{"compound": "tetragonal Na₃NbO₈", "space_group": "No. 121", "method": "WC", "remark": "doubtful", "hole mass (harmonic mean over directions) [m_e]": 5.636}
{"compound": "orthorhombic NbMoO₅", "space_group": "No. 38", "system": "+2% biaxial strain in the (010) plane", "method": "PBEsol", "volume [Å³/atom]": 13.7}
{"compound": "InGaSb2", "space_group": "P3m1", "system": "-1.5% uniaxial strain along [1-100]", "method": "PET-OMAD-S (machine-learned potential)", "volume [Å³/atom]": 31.3}
{"compound": "hexagonal KGaSiO₄", "space_group": "No. 173", "method": "SevenNet-l3i5 (machine-learned potential)", "volume [Å³/atom]": 15.4}
{"compound": "ZnSn3O4", "space_group": "P4mm", "method": "LAK", "calculated smallest direct gap [eV]": 1.979}
{"compound": "rhombohedral In₆GaSbAs₆", "space_group": "No. 160", "system": "at 1.5 GPa", "method": "PBE0", "calculated band gap [eV]": 0.78}
{"compound": "trigonal Cd₃Zn₃SSe₅", "space_group": "No. 156", "method": "RPBE", "electron effective mass [m_e]": 0.10}
{"compound": "rhombohedral ordered Mg₀.₅Cd₀.₅SnO₃", "space_group": "No. 146", "system": "+4.5% uniaxial strain along [0001], other dimensions held", "method": "HSE06@PBE", "calculated smallest direct gap [eV]": 3.263}
{"compound": "cubic Cu₂PdSn", "space_group": "No. 216", "method": "PBE", "remark": "without LO-TO splitting", "highest zone-center phonon [cm-1]": 179}
{"compound": "orthorhombic Sr₂CaTi₃O₉", "space_group": "No. 65", "method": "SevenNet-0 (machine-learned potential)", "lowest optical phonon at the zone centre (negative if imaginary) [cm⁻¹]": -123.3}
{"compound": "cubic SnHf₃O₄H₆", "space_group": "No. 225", "system": "at 12 GPa", "method": "LDA", "calculated band gap [eV]": 0.69}
{"compound": "CdCoSe2", "space_group": "R3m", "method": "r2SCAN", "density of states within about 0.2 eV of the Fermi level [states/eV per atom]": 0.204, "mean Fermi velocity [10⁵ m/s]": 1.935, "spin polarisation near the Fermi level [%]": -26.96, "largest spin moment on one atom [μB]": 2.415}